- the gas-phase protolysis Zn(C2H5)2 + HCOOH → Zn(C2H5)(HCOO) + C2H6: ωB97X-D3(BJ) activation entropy at 298 K and 1 bar (from separated reactants, singlet path) -170.9 J/(mol K), zero-point contribution to the activation enthalpy (from separated reactants, singlet path) -7.1 kJ/mol
- the gas-phase silylation AlH(CH3)2 + Si2H6 → AlH(SiH3)(CH3) + SiH3CH3: ωB97X-D3(BJ) activation entropy at 298 K and 1 bar (from separated reactants, singlet path) -186.8 J/(mol K), zero-point contribution to the activation enthalpy (from separated reactants, singlet path) 14.4 kJ/mol
- homogeneous gas reaction in which MoF6 and BH3 swap ligands to yield MoHF5 and BH2F: ωB97X-D3(BJ) activation entropy at 298 K and 1 bar (from separated reactants, singlet path) -120.2 J/(mol K), zero-point contribution to the activation enthalpy (from separated reactants, singlet path) 10.8 kJ/mol
- the gas-phase reaction Ru(C2H5)Cp(CO) + Si(OH)(CH3)(OSiH3)2 → RuH(OSi(CH3)(OSiH3)2)(C2H5)Cp(CO), second reactant: a molecular model of a silanol beside a methyl; surface modeled: a low-k organosilicate: ωB97X-D3(BJ) activation entropy at 298 K and 1 bar (from separated reactants, singlet path) -212.0 J/(mol K), zero-point contribution to the activation enthalpy (from separated reactants, singlet path) -1.0 kJ/mol
- gas-phase abstraction from MoF6 by CH3 to form MoF5 and CH3F: ωB97X-D3(BJ) activation entropy at 298 K and 1 bar (from separated reactants, doublet path) -105.9 J/(mol K), zero-point contribution to the activation enthalpy (from separated reactants, doublet path) 7.2 kJ/mol
- gas-phase silyl group transfer between ZrF4 and SiH4 producing Zr(SiH3)F3 and HF: ωB97X-D3(BJ) activation entropy at 298 K and 1 bar (from separated reactants, singlet path) -118.4 J/(mol K), zero-point contribution to the activation enthalpy (from separated reactants, singlet path) -0.1 kJ/mol
- homogeneous gas reaction in which Si(CH3)4 and AlCl3 swap ligands to yield SiCl(CH3)3 and Al(CH3)Cl2: ωB97X-D3(BJ) activation entropy at 298 K and 1 bar (from separated reactants, singlet path) -160.4 J/(mol K), zero-point contribution to the activation enthalpy (from separated reactants, singlet path) 4.2 kJ/mol
- homogeneous gas reaction in which AlH(CH3)2 and SiCl4 swap ligands to yield AlH(CH3)Cl and SiCl3CH3: ωB97X-D3(BJ) activation entropy at 298 K and 1 bar (from separated reactants, singlet path) -185.7 J/(mol K), zero-point contribution to the activation enthalpy (from separated reactants, singlet path) 9.3 kJ/mol
- gas-phase abstraction Ir(acac)(CO)2 + CH3 → Ir(CH3C(O)CHC(CH2)O)(CO)2 + CH4, acac: acetylacetonate: ωB97X-D3(BJ) activation entropy at 298 K and 1 bar (from separated reactants, doublet path) -128.9 J/(mol K), zero-point contribution to the activation enthalpy (from separated reactants, doublet path) -2.4 kJ/mol
- gas-phase reaction Hf(CH3)2Cp2 + B(OH)(OSiH3)2 → Hf(OB(OSiH3)2)(CH3)Cp2 + CH4, second reactant: a molecular model of boron's hydroxyl; surface modeled: silica: ωB97X-D3(BJ) activation entropy at 298 K and 1 bar (from separated reactants, singlet path) -218.5 J/(mol K), zero-point contribution to the activation enthalpy (from separated reactants, singlet path) 1.5 kJ/mol
- oxidative addition reaction Rh(acac)(g) + SiH2Cl2(g) → Rh(SiH2Cl)(acac)Cl(g), acac: acetylacetonate: ωB97X-D3(BJ) (remark: a ground state's spin is unsure) activation entropy at 298 K and 1 bar (from separated reactants, triplet path) -172.5 J/(mol K), zero-point contribution to the activation enthalpy (from separated reactants, triplet path) 1.8 kJ/mol
- the gas-phase reaction MoO2Br2 + Si(NH2)4 → MoO2(NHSi(NH2)3)Br + HBr, second reactant: a molecular model of an amino group; surface modeled: silicon nitride: ωB97X-D3(BJ) (remark: another of the model's groups binds in the highest saddle, which may lie too low) activation entropy at 298 K and 1 bar (from separated reactants, singlet path) -182.6 J/(mol K), zero-point contribution to the activation enthalpy (from separated reactants, singlet path) -5.9 kJ/mol
- gas-phase ligand exchange MoH2Cp2 + AlI3 → MoHCp2I + AlHI2: ωB97X-D3(BJ) activation entropy at 298 K and 1 bar (from separated reactants, singlet path) -186.1 J/(mol K), zero-point contribution to the activation enthalpy (from separated reactants, singlet path) 1.5 kJ/mol
- gas-phase silyl group transfer between Ga(CH3)3 and SiH2Cl2 producing Ga(SiHCl2)(CH3)2 and CH4: ωB97X-D3(BJ) activation entropy at 298 K and 1 bar (from separated reactants, singlet path) -161.5 J/(mol K), zero-point contribution to the activation enthalpy (from separated reactants, singlet path) 1.1 kJ/mol
- gas-phase ligand exchange via proton transfer Zn(C2H5)2 + CH3CH(CH3)OH → Zn(CH3CH(CH3)O)(C2H5) + C2H6: ωB97X-D3(BJ) activation entropy at 298 K and 1 bar (from separated reactants, singlet path) -183.7 J/(mol K), zero-point contribution to the activation enthalpy (from separated reactants, singlet path) -8.0 kJ/mol
- the gas-phase addition MoO2Cl2 + SiH4 → Mo(SiH3O)(OH)Cl2: ωB97X-D3(BJ) activation entropy at 298 K and 1 bar (from separated reactants, singlet path) -146.2 J/(mol K), zero-point contribution to the activation enthalpy (from separated reactants, singlet path) 0.1 kJ/mol
- the gas-phase protolysis AlH(CH3)2 + N2H4 → AlH(NH2NH)(CH3) + CH4: ωB97X-D3(BJ) activation entropy at 298 K and 1 bar (from separated reactants, singlet path) -167.2 J/(mol K), zero-point contribution to the activation enthalpy (from separated reactants, singlet path) -2.7 kJ/mol
- gas-phase silylation Ru(EtCp)(dmpd) + SiH4 → Ru(EtCp)(SiH3) + Hdmpd, Hdmpd: 2,4-dimethyl-1,3-pentadiene, dmpd: 2,4-dimethylpentadienyl: ωB97X-D3(BJ) activation entropy at 298 K and 1 bar (from separated reactants, singlet path) -149.2 J/(mol K), zero-point contribution to the activation enthalpy (from separated reactants, singlet path) 3.6 kJ/mol
- gas-phase reaction HfI4 + C6H5OH → Hf(OC6H5)I3 + HI, second reactant: a molecular model of a phenolic hydroxyl; surface modeled: an oxidised carbon mask, or a resist: ωB97X-D3(BJ) activation entropy at 298 K and 1 bar (from separated reactants, singlet path) -154.3 J/(mol K), zero-point contribution to the activation enthalpy (from separated reactants, singlet path) -15.8 kJ/mol
- Co(CO)2(NO) + CH3CH2I → Co(C2H5)I(CO)2(NO) (gas phase, oxidative addition): ωB97X-D3(BJ) (remark: spin-contaminated) activation entropy at 298 K and 1 bar (from separated reactants, singlet path) -172.8 J/(mol K), zero-point contribution to the activation enthalpy (from separated reactants, singlet path) -1.7 kJ/mol
- oxygen-transfer redox reaction MoOCl4(g) + CO(g) → MoCl4(g) + CO2(g): ωB97X-D3(BJ) activation entropy at 298 K and 1 bar (from separated reactants, triplet path) -112.7 J/(mol K), zero-point contribution to the activation enthalpy (from separated reactants, triplet path) -0.6 kJ/mol
- vapor-phase NH3 addition to MoOF4 producing Mo(NH2)(OH)F4: ωB97X-D3(BJ) (ωB97X-V for some structures) activation entropy at 298 K and 1 bar (from separated reactants, singlet path) -142.7 J/(mol K), zero-point contribution to the activation enthalpy (from separated reactants, singlet path) -1.2 kJ/mol
- gas-phase ligand exchange Pt(MeCp)(CH3)3 + AlI3 → Pt(MeCp)(CH3)2I + Al(CH3)I2: ωB97X-D3(BJ) activation entropy at 298 K and 1 bar (from separated reactants, singlet path) -208.1 J/(mol K), zero-point contribution to the activation enthalpy (from separated reactants, singlet path) 0.9 kJ/mol
- gas-phase reaction Ti(N(CH3)2)4 + cyclo[NHSiH2NHSiH2] → Ti(cyclo[NSiH2NHSiH2])(N(CH3)2)3 + HN(CH3)2, second reactant: a molecular model of a silazane ring of two Si; surface modeled: silicon nitride: ωB97X-D3(BJ) (remark: a structure keeps a stray imaginary mode) activation entropy at 298 K and 1 bar (from separated reactants, singlet path) -202.9 J/(mol K), zero-point contribution to the activation enthalpy (from separated reactants, singlet path) 1.5 kJ/mol